{"formula": "(2×1)-reconstructed Si(100) carrying one H on every dimer atom", "case": "etch step (*Si)2Si(OH)2 + H2O(g) + NH3(g) → (*Si)Si(OH)3 + *SiH + NH3(g) (H2O breaking the Si-Si back bond, with NH3 as the proton's relay; once the site has reacted with 1 H2O), cell area 1.18 nm²", "xc": "HSE06-D3(BJ)//r2SCAN+rVV10 with a CCSD(T) cluster correction", "remark": "r2SCAN+rVV10 missed its lab check on barriers; a higher saddle may lie on the way; the saddle covers only part of the step", "E(TS) − E(adsorbed state) [eV]": 1.13, "E_TS − E_separated reactants [eV]": 0.18, "E_TS − E_products(ads) [eV]": 1.47}